First-principles data

[HSEsol] KCrOsO6 (space group P312), (11-20) surface, 7.6 Å film (remark: not the ground state): magnetic moment = 0.11 μB/atom
[BEEF-vdW] GdBiO₄ (space group P2₁/c), (001) face, 11.6 Å film: magnetic moment = 1.17 μB/atom
[PBEsol] Ti₂RuNi₂Al₅ (space group P4/mmm), (110) face, 4.1 Å film: magnetic moment = 0.16 μB/atom
[PBEsol] VHfTaO₆ (space group P4₂nm): magnetic moment = 0.22 μB/atom
[rVV10] MnPt₃O₈ (space group R3̄m), two-dimensional crystal, 1 layer (remark: not the ground state): magnetic moment = 0.25 μB/atom
[r2SCAN+rVV10] RuNi₅ (space group Pmmn), (001) face, 10.0 Å film: magnetic moment = 1.00 μB/atom
[PBEsol] Fe₁₄CoNi (space group I4/mmm): magnetic moment = 2.22 μB/atom
[r2SCAN] Ti₅NbMo₄Co₂ (space group I4/mmm): magnetic moment = 0.06 μB/atom
[HSE06] SrCuCrAs₂ (space group I4̄m2), (100) face, 8.0 Å film: magnetic moment = 0.60 μB/atom
[PBEsol] Sc₃MnNi₂ (space group P4/mmm), (110) face, 8.8 Å film: magnetic moment = 0.40 μB/atom
[HSE06] BaRuV₂O₈ (space group P3̄m1), (101̄0) face, 4.8 Å film: magnetic moment = 0.17 μB/atom
[PBEsol] Gd2YZn6Al6 (space group Fmmm): magnetic moment = 0.94 μB/atom